Computed values

With DFT (PBEsol), we obtain for the (100) surface plane of tetragonal Pt7ZrSi2 [I4/mmm, no. 139] (7.9 Å thick) a density of states within about 0.2 eV of the Fermi energy of 0.451 states/eV per atom.
Calculations on the (100) surface plane of orthorhombic GaCu2La2 [Immm, no. 71] (6.4 Å thick) with EV93 yield a density of states within about 0.2 eV of the Fermi energy of 0.852 states/eV per atom.
Calculations on a (110) surface slab of CuCo2Ti3 (thickness ≈ 8 Å) with DFT (PBEsol) yield a density of states within about 0.2 eV of the Fermi energy of 1.053 states/eV per atom, a degree of spin polarisation around E_F of 12.61 % and a largest on-site spin moment of 0.327 Bohr magnetons.
With SG4, we obtain for the (11-20) surface plane of trigonal Sn2V4Nb3 [P-3m1, no. 164] (9.0 Å thick) a density of states within about 0.2 eV of the Fermi energy of 1.208 states/eV per atom.
Calculations on the (110) surface plane of tetragonal Au2Ni [I4/mmm, no. 139] (4.0 Å thick) with PBEsol+SOC yield a density of states within about 0.2 eV of the Fermi energy of 1.440 states/eV per atom, a largest on-site spin moment of 0.471 Bohr magnetons and a maximum on-site orbital magnetic moment (absolute value) of 0.091 Bohr magnetons.
With DFT (PBEsol), we obtain for the (110) surface plane of cubic Al2IrCr [Fm-3m, no. 225] (8.5 Å thick) a density of states within about 0.2 eV of the Fermi energy of 0.376 states/eV per atom, a degree of spin polarisation around E_F of 21.30 % and a largest on-site spin moment of 3.182 Bohr magnetons.
Calculations on the (110) surface of IrGe [Pnma] (7.5 Å film) with DFT (PBEsol) yield a density of states within about 0.2 eV of the Fermi energy of 0.552 states/eV per atom.
With DFT (PBEsol), we obtain for the (10-10) surface plane of trigonal In2Sc3Mg [P-3m1, no. 164] (8.6 Å thick) a density of states within about 0.2 eV of the Fermi energy of 1.097 states/eV per atom.